Relaxed structures from a DFT study of the etch step (*Ge)2GeI2 + I(g) → (*Ge)GeI3 + *Ge• (I• breaking the Ge-Ge back bond; once the site has reacted with 1 HI) on Ge(111), with one H on each top Ge atom

They can include metastable forms and reference structures, such as a clean host or a free molecule. Learned potentials proposed many of the starting structures, and made any amorphous part.

A slab (Ge54H18I3, net moment 1 μB), relaxed in r2SCAN+rVV10 with the first 27 atoms held:
75
Lattice="11.9997 0 0 -5.9999 10.3921 0 0 0 27.5" pbc="T T F"
H 0 0 6
H 4 0 6
H 8 0 6
H -2 3.464 6
H 2 3.464 6
H 6 3.464 6
H -4 6.928 6
H 0 6.928 6
H 4 6.928 6
Ge 0 0 7.541
Ge 4 0 7.541
Ge 8 0 7.541
Ge -2 3.464 7.541
Ge 2 3.464 7.541
Ge 6 3.464 7.541
Ge -4 6.928 7.541
Ge 0 6.928 7.541
Ge 4 6.928 7.541
Ge 0 2.309 8.358
Ge 4 2.309 8.358
Ge 8 2.309 8.358
Ge -2 5.773 8.358
Ge 2 5.773 8.358
Ge 6 5.773 8.358
Ge -4 9.237 8.358
Ge 0 9.237 8.358
Ge 4 9.237 8.358
Ge -0.029 9.254 10.735
Ge 0.01 2.308 10.794
Ge 3.992 2.346 10.814
Ge 8.02 2.309 10.789
Ge -1.985 5.755 10.79
Ge 2.011 5.776 10.806
Ge 6.016 5.764 10.822
Ge -4.039 9.231 10.81
Ge 4.001 9.229 10.803
Ge 6.001 1.155 11.531
Ge -2.006 8.084 11.519
Ge 1.954 8.11 11.526
Ge 10.019 1.146 11.613
Ge 2.007 1.152 11.618
Ge 0.021 4.61 11.627
Ge 8.022 4.608 11.639
Ge 4.019 4.662 11.723
Ge 5.969 8.048 11.717
Ge 6.041 1.081 13.929
Ge -1.927 8.088 13.912
Ge 1.909 8.125 13.932
Ge 2.039 1.141 14.056
Ge 10.043 1.136 14.052
Ge 0.047 4.598 14.071
Ge 8.055 4.587 14.086
Ge 4.08 4.522 14.228
H 3.228 7.353 14.198
Ge 6.118 8.069 14.221
Ge 6.106 3.304 14.826
Ge -3.817 6.919 14.822
Ge -0.002 6.919 14.791
Ge -1.946 10.358 14.777
Ge 2.027 10.383 14.786
Ge 0.042 0.014 14.9
Ge -1.942 3.435 14.862
Ge 2.017 3.424 14.919
Ge 4.657 6.547 15.597
H 7.931 0.025 16.318
H 6.156 3.058 16.335
H -3.575 7.009 16.328
H -0.108 7.002 16.315
H -1.892 10.324 16.315
H 0.037 0.091 16.437
H -1.943 3.422 16.401
H 1.955 3.368 16.452
I 2.865 7.49 17.281
I 6.101 5.724 17.618
I 0.957 5.404 18.79

A slab (Ge54H18I3), relaxed in r2SCAN+rVV10 with the first 27 atoms held:
75
Lattice="11.9997 0 0 -5.9999 10.3921 0 0 0 27.5" pbc="T T F"
H 0 0 6
H 4 0 6
H 8 0 6
H -2 3.464 6
H 2 3.464 6
H 6 3.464 6
H -4 6.928 6
H 0 6.928 6
H 4 6.928 6
Ge 0 0 7.541
Ge 4 0 7.541
Ge 8 0 7.541
Ge -2 3.464 7.541
Ge 2 3.464 7.541
Ge 6 3.464 7.541
Ge -4 6.928 7.541
Ge 0 6.928 7.541
Ge 4 6.928 7.541
Ge 0 2.309 8.358
Ge 4 2.309 8.358
Ge 8 2.309 8.358
Ge -2 5.773 8.358
Ge 2 5.773 8.358
Ge 6 5.773 8.358
Ge -4 9.237 8.358
Ge 0 9.237 8.358
Ge 4 9.237 8.358
Ge 0.001 2.301 10.788
Ge 8.02 2.313 10.787
Ge 3.995 2.382 10.818
Ge -1.989 5.752 10.791
Ge 2.006 5.792 10.817
Ge 6.021 5.807 10.819
Ge -3.992 9.208 10.775
Ge -0.005 9.242 10.758
Ge 4.032 9.221 10.796
Ge 2.01 1.129 11.539
Ge 5.983 1.165 11.522
Ge 10.001 1.14 11.625
Ge 0.012 4.61 11.628
Ge 8.001 4.617 11.642
Ge -1.991 8.068 11.588
Ge 1.983 8.117 11.592
Ge 6.012 8.088 11.723
Ge 4.011 4.715 11.776
Ge 2.002 1.015 13.933
Ge 5.997 1.098 13.913
Ge -1.955 8.025 14.006
Ge 1.971 8.106 14.015
Ge 10.036 1.122 14.065
Ge 0.045 4.57 14.068
Ge 8.045 4.617 14.087
Ge 5.856 7.918 14.171
Ge 4.037 4.517 14.365
H 3.309 7.407 14.354
Ge 7.977 0.016 14.789
Ge 1.962 3.266 14.828
Ge 6.11 3.324 14.849
Ge 0.029 6.889 14.84
Ge -3.996 6.955 14.826
Ge -1.98 10.34 14.762
Ge 6.008 10.285 14.822
Ge -1.968 3.433 14.851
H 4.032 0.008 16.3
H 0.129 0.088 16.343
H 7.817 0.124 16.311
H 1.824 3.049 16.337
H 6.229 3.045 16.349
H -1.96 3.434 16.391
H -0.002 6.945 16.374
H -3.832 6.964 16.354
Ge 4.021 5.908 16.719
I 3.81 8.407 17.325
I 6.107 5.339 18.125
I 2.121 5.066 18.273

A slab (Ge54H18I3), relaxed in r2SCAN+rVV10 with the first 27 atoms held:
75
Lattice="11.9997 0 0 -5.9999 10.3921 0 0 0 27.5" pbc="T T F"
H 0 0 6
H 4 0 6
H 8 0 6
H -2 3.464 6
H 2 3.464 6
H 6 3.464 6
H -4 6.928 6
H 0 6.928 6
H 4 6.928 6
Ge 0 0 7.541
Ge 4 0 7.541
Ge 8 0 7.541
Ge -2 3.464 7.541
Ge 2 3.464 7.541
Ge 6 3.464 7.541
Ge -4 6.928 7.541
Ge 0 6.928 7.541
Ge 4 6.928 7.541
Ge 0 2.309 8.358
Ge 4 2.309 8.358
Ge 8 2.309 8.358
Ge -2 5.773 8.358
Ge 2 5.773 8.358
Ge 6 5.773 8.358
Ge -4 9.237 8.358
Ge 0 9.237 8.358
Ge 4 9.237 8.358
Ge 0 2.292 10.787
Ge 8.019 2.303 10.787
Ge 4.002 2.364 10.844
Ge -1.998 5.769 10.767
Ge 2.013 5.783 10.812
Ge 6.017 5.812 10.817
Ge -4.02 9.235 10.777
Ge 4.031 9.207 10.802
Ge 0.022 9.254 10.761
Ge -2 8.102 11.501
Ge 2.001 1.145 11.61
Ge 10 1.128 11.62
Ge 6 1.161 11.594
Ge -0.004 4.613 11.565
Ge 8.003 4.615 11.599
Ge 1.989 8.096 11.62
Ge 4.019 4.703 11.779
Ge 6.008 8.084 11.752
Ge -1.994 8.079 13.883
Ge 1.974 1.046 14.036
Ge 6.044 1.064 14.016
Ge -0.007 4.585 13.977
Ge 8.065 4.62 14.022
Ge 10.036 1.091 14.059
Ge 1.938 8.03 14.055
Ge 5.837 7.876 14.214
Ge 4.051 4.448 14.37
H 3.201 7.241 14.463
Ge 1.884 3.345 14.848
Ge 10.024 3.415 14.809
Ge -0.095 6.888 14.757
Ge -3.957 6.956 14.753
Ge -1.99 10.338 14.792
Ge 2.029 10.325 14.842
Ge 6.171 3.332 14.867
Ge 5.982 10.246 14.863
H -3.595 6.949 16.241
H -1.952 3.46 16.347
H -0.294 6.895 16.275
H -1.972 10.265 16.328
H 0.003 0.019 16.396
H 6.364 3.244 16.387
H 1.624 3.319 16.358
H 1.984 10.378 16.378
Ge 4.114 5.49 16.805
I 2.313 7.041 17.75
I 6.177 6.443 17.969
I 3.868 3.295 18.182

A slab (Ge54H18I3), relaxed in r2SCAN+rVV10 with the first 27 atoms held:
75
Lattice="11.9997 0 0 -5.9999 10.3921 0 0 0 27.5" pbc="T T F"
H 0 0 6
H 4 0 6
H 8 0 6
H -2 3.464 6
H 2 3.464 6
H 6 3.464 6
H -4 6.928 6
H 0 6.928 6
H 4 6.928 6
Ge 0 0 7.541
Ge 4 0 7.541
Ge 8 0 7.541
Ge -2 3.464 7.541
Ge 2 3.464 7.541
Ge 6 3.464 7.541
Ge -4 6.928 7.541
Ge 0 6.928 7.541
Ge 4 6.928 7.541
Ge 0 2.309 8.358
Ge 4 2.309 8.358
Ge 8 2.309 8.358
Ge -2 5.773 8.358
Ge 2 5.773 8.358
Ge 6 5.773 8.358
Ge -4 9.237 8.358
Ge 0 9.237 8.358
Ge 4 9.237 8.358
Ge 0.016 2.318 10.788
Ge 3.99 2.329 10.775
Ge 8.007 2.308 10.767
Ge 5.975 5.737 10.816
Ge -1.983 5.761 10.787
Ge 2.043 5.762 10.801
Ge -4.045 9.206 10.846
Ge -0.003 9.212 10.762
Ge 4.001 9.221 10.812
Ge 5.982 1.148 11.5
Ge 2.01 1.158 11.611
Ge 10.004 1.16 11.57
Ge 0.025 4.632 11.62
Ge 8.007 4.616 11.594
Ge -2.003 8.079 11.599
Ge 1.985 8.086 11.617
Ge 4.002 4.61 11.751
Ge 5.938 8.022 11.78
Ge 6.001 1.159 13.882
Ge 2.078 1.23 14.038
Ge 10.024 1.176 13.983
Ge 8.034 4.56 14.016
Ge -1.892 8.089 14.022
Ge 0.077 4.619 14.059
Ge 2.017 8.169 14.052
Ge 4.098 4.867 14.21
Ge 6.178 8.118 14.372
H 3.339 7.49 14.466
Ge 4.052 0.02 14.793
Ge 7.979 0.107 14.755
Ge 5.997 3.421 14.751
Ge -1.943 3.469 14.808
Ge 0.083 6.935 14.847
Ge 0.045 0.155 14.852
Ge 2.122 3.552 14.86
Ge -3.793 6.841 14.866
H 6.182 3.118 16.241
H 4.127 0.046 16.329
H 7.863 0.275 16.272
H -1.972 3.434 16.347
H -0.058 0.393 16.363
H 1.99 3.453 16.393
H -3.625 6.701 16.385
H 0.024 6.948 16.383
Ge 5.311 7.547 16.805
I 3.089 8.387 17.751
I 5.46 5.283 17.981
I -4.881 8.832 18.168

A slab (Ge54H18I3, net moment 1 μB), relaxed in r2SCAN+rVV10 with the first 27 atoms held:
75
Lattice="11.9997 0 0 -5.9999 10.3921 0 0 0 27.5" pbc="T T F"
H 0 0 6
H 4 0 6
H 8 0 6
H -2 3.464 6
H 2 3.464 6
H 6 3.464 6
H -4 6.928 6
H 0 6.928 6
H 4 6.928 6
Ge 0 0 7.541
Ge 4 0 7.541
Ge 8 0 7.541
Ge -2 3.464 7.541
Ge 2 3.464 7.541
Ge 6 3.464 7.541
Ge -4 6.928 7.541
Ge 0 6.928 7.541
Ge 4 6.928 7.541
Ge 0 2.309 8.358
Ge 4 2.309 8.358
Ge 8 2.309 8.358
Ge -2 5.773 8.358
Ge 2 5.773 8.358
Ge 6 5.773 8.358
Ge -4 9.237 8.358
Ge 0 9.237 8.358
Ge 4 9.237 8.358
Ge -0.004 2.308 10.789
Ge 8.012 2.307 10.789
Ge 4.005 2.368 10.818
Ge -1.996 5.751 10.794
Ge 2.004 5.78 10.818
Ge 6.006 5.781 10.819
Ge -3.992 9.223 10.777
Ge -0.019 9.228 10.765
Ge 4 9.232 10.795
Ge 2.016 1.147 11.528
Ge 5.993 1.147 11.531
Ge 10.005 1.144 11.62
Ge 0.01 4.61 11.629
Ge 8.002 4.609 11.632
Ge -2.004 8.061 11.593
Ge 1.977 8.1 11.588
Ge 5.999 8.084 11.64
Ge 4.009 4.697 11.78
Ge 2.035 1.072 13.921
Ge 6.014 1.057 13.928
Ge -1.99 8.03 14.019
Ge 1.96 8.086 14.014
Ge 10.022 1.132 14.062
Ge 0.025 4.582 14.073
Ge 8.019 4.578 14.076
Ge 6.021 8.057 14.083
Ge 4.043 4.501 14.359
H 3.254 7.331 14.387
Ge 1.962 3.31 14.847
Ge 6.096 3.288 14.848
Ge 0.007 6.896 14.841
Ge -1.983 10.343 14.772
Ge -5.957 10.38 14.813
Ge 2.004 10.375 14.811
Ge -1.976 3.434 14.857
Ge 8.011 6.891 14.86
H 4.016 0.011 16.31
H 0.18 0.127 16.336
H 7.864 0.069 16.336
H 6.226 3.043 16.353
H 1.838 3.065 16.352
H -1.975 3.433 16.397
H -3.914 6.932 16.392
H -0.026 6.962 16.373
Ge 4.057 5.845 16.771
I 4.1 8.383 17.261
I 2.022 5.221 18.25
I 6.038 5.147 18.285

A slab (Ge54H18I3), relaxed in r2SCAN+rVV10 with the first 27 atoms held:
75
Lattice="11.9997 0 0 -5.9999 10.3921 0 0 0 27.5" pbc="T T F"
H 0 0 6
H 4 0 6
H 8 0 6
H -2 3.464 6
H 2 3.464 6
H 6 3.464 6
H -4 6.928 6
H 0 6.928 6
H 4 6.928 6
Ge 0 0 7.541
Ge 4 0 7.541
Ge 8 0 7.541
Ge -2 3.464 7.541
Ge 2 3.464 7.541
Ge 6 3.464 7.541
Ge -4 6.928 7.541
Ge 0 6.928 7.541
Ge 4 6.928 7.541
Ge 0 2.309 8.358
Ge 4 2.309 8.358
Ge 8 2.309 8.358
Ge -2 5.773 8.358
Ge 2 5.773 8.358
Ge 6 5.773 8.358
Ge -4 9.237 8.358
Ge 0 9.237 8.358
Ge 4 9.237 8.358
Ge 0.001 2.301 10.788
Ge 8.02 2.313 10.787
Ge 3.995 2.382 10.818
Ge -1.989 5.752 10.791
Ge 2.006 5.792 10.817
Ge 6.021 5.808 10.819
Ge -3.992 9.208 10.775
Ge -0.005 9.242 10.758
Ge 4.032 9.221 10.796
Ge 2.01 1.129 11.539
Ge 5.983 1.165 11.522
Ge 10.001 1.14 11.625
Ge 0.012 4.61 11.627
Ge 8.001 4.617 11.642
Ge -1.991 8.068 11.588
Ge 1.983 8.118 11.592
Ge 6.012 8.089 11.724
Ge 4.011 4.715 11.777
Ge 2.002 1.015 13.934
Ge 5.997 1.099 13.913
Ge -1.955 8.025 14.007
Ge 1.972 8.106 14.015
Ge 10.036 1.122 14.065
Ge 0.045 4.571 14.068
Ge 8.046 4.617 14.087
Ge 5.855 7.918 14.172
Ge 4.038 4.518 14.366
H 3.311 7.409 14.354
Ge 7.977 0.016 14.789
Ge 1.962 3.267 14.828
Ge 6.11 3.324 14.85
Ge 0.03 6.889 14.84
Ge -3.996 6.955 14.827
Ge -1.98 10.34 14.762
Ge 6.008 10.285 14.822
Ge -1.968 3.434 14.85
H 4.032 0.008 16.3
H 0.129 0.088 16.343
H 7.817 0.125 16.311
H 6.23 3.045 16.35
H 1.823 3.051 16.337
H -1.959 3.434 16.391
H 0 6.944 16.374
H -3.832 6.965 16.354
Ge 4.022 5.907 16.72
I 3.81 8.406 17.325
I 6.11 5.34 18.125
I 2.125 5.063 18.276

A slab (Ge54H18I3), relaxed in r2SCAN+rVV10 with the first 27 atoms held:
75
Lattice="11.9997 0 0 -5.9999 10.3921 0 0 0 27.5" pbc="T T F"
H 0 0 6
H 4 0 6
H 8 0 6
H -2 3.464 6
H 2 3.464 6
H 6 3.464 6
H -4 6.928 6
H 0 6.928 6
H 4 6.928 6
Ge 0 0 7.541
Ge 4 0 7.541
Ge 8 0 7.541
Ge -2 3.464 7.541
Ge 2 3.464 7.541
Ge 6 3.464 7.541
Ge -4 6.928 7.541
Ge 0 6.928 7.541
Ge 4 6.928 7.541
Ge 0 2.309 8.358
Ge 4 2.309 8.358
Ge 8 2.309 8.358
Ge -2 5.773 8.358
Ge 2 5.773 8.358
Ge 6 5.773 8.358
Ge -4 9.237 8.358
Ge 0 9.237 8.358
Ge 4 9.237 8.358
Ge -0.001 2.293 10.787
Ge 8.018 2.302 10.787
Ge 4.002 2.364 10.845
Ge -1.998 5.769 10.767
Ge 2.013 5.783 10.812
Ge 6.017 5.811 10.816
Ge -4.021 9.237 10.776
Ge 4.029 9.208 10.802
Ge 0.021 9.254 10.762
Ge -2.001 8.102 11.5
Ge 2.001 1.146 11.611
Ge 10 1.128 11.62
Ge 6 1.16 11.595
Ge -0.003 4.613 11.565
Ge 8.004 4.615 11.596
Ge 1.989 8.095 11.619
Ge 6.008 8.085 11.747
Ge 4.02 4.703 11.778
Ge -1.997 8.079 13.882
Ge 1.974 1.049 14.038
Ge 6.045 1.061 14.016
Ge -0.008 4.587 13.978
Ge 8.063 4.618 14.02
Ge 10.034 1.092 14.059
Ge 1.939 8.028 14.055
Ge 5.843 7.884 14.206
Ge 4.052 4.445 14.37
H 3.197 7.234 14.464
Ge 10.023 3.416 14.808
Ge -0.097 6.89 14.756
Ge -3.96 6.953 14.752
Ge -1.991 10.337 14.791
Ge 2.031 10.322 14.843
Ge 1.883 3.347 14.85
Ge 6.172 3.329 14.866
Ge 5.982 10.249 14.862
H -3.606 6.95 16.242
H -1.954 3.461 16.347
H -0.299 6.898 16.273
H -1.973 10.262 16.328
H 0.002 0.013 16.396
H 6.37 3.245 16.385
H 1.624 3.322 16.36
H 1.987 10.375 16.379
Ge 4.121 5.484 16.804
I 2.306 7.018 17.749
I 6.173 6.451 17.979
I 3.885 3.283 18.174

A slab (Ge54H18I3, net moment 1 μB), relaxed in r2SCAN+rVV10 with the first 27 atoms held:
75
Lattice="11.9997 0 0 -5.9999 10.3921 0 0 0 27.5" pbc="T T F"
H 0 0 6
H 4 0 6
H 8 0 6
H -2 3.464 6
H 2 3.464 6
H 6 3.464 6
H -4 6.928 6
H 0 6.928 6
H 4 6.928 6
Ge 0 0 7.541
Ge 4 0 7.541
Ge 8 0 7.541
Ge -2 3.464 7.541
Ge 2 3.464 7.541
Ge 6 3.464 7.541
Ge -4 6.928 7.541
Ge 0 6.928 7.541
Ge 4 6.928 7.541
Ge 0 2.309 8.358
Ge 4 2.309 8.358
Ge 8 2.309 8.358
Ge -2 5.773 8.358
Ge 2 5.773 8.358
Ge 6 5.773 8.358
Ge -4 9.237 8.358
Ge 0 9.237 8.358
Ge 4 9.237 8.358
Ge -0.027 9.255 10.738
Ge 0.009 2.303 10.792
Ge 3.988 2.346 10.815
Ge 8.018 2.308 10.788
Ge -1.99 5.763 10.784
Ge 2.015 5.775 10.806
Ge 6.009 5.761 10.823
Ge -4.037 9.23 10.812
Ge 3.999 9.228 10.804
Ge 5.998 1.156 11.531
Ge -2.001 8.086 11.531
Ge 1.954 8.107 11.534
Ge 10.016 1.144 11.614
Ge 2.006 1.151 11.624
Ge 0.015 4.612 11.599
Ge 8.021 4.61 11.625
Ge 4.015 4.656 11.74
Ge 5.97 8.047 11.711
Ge 6.039 1.089 13.929
Ge -1.913 8.097 13.931
Ge 1.913 8.132 13.947
Ge 0.038 4.595 14.03
Ge 2.034 1.138 14.064
Ge 10.04 1.134 14.054
Ge 8.05 4.592 14.065
H 3.247 7.357 14.196
Ge 6.118 8.07 14.213
Ge 4.071 4.499 14.258
Ge 8.021 0.002 14.797
Ge 6.12 3.309 14.835
Ge -1.948 3.441 14.84
Ge -3.815 6.922 14.804
Ge 0.01 6.902 14.792
Ge -1.943 10.371 14.794
Ge 0.037 0.011 14.905
Ge 1.983 3.424 14.915
Ge 4.601 6.583 15.545
H 7.918 0.049 16.325
H 6.216 3.053 16.337
H -3.598 7.001 16.322
H -0.073 6.957 16.321
H -1.887 10.334 16.33
H 0.034 0.08 16.442
H -1.938 3.446 16.379
H 1.862 3.393 16.442
I 2.978 7.549 17.289
I 6.192 5.736 17.587
I 4.17 3.444 18.567
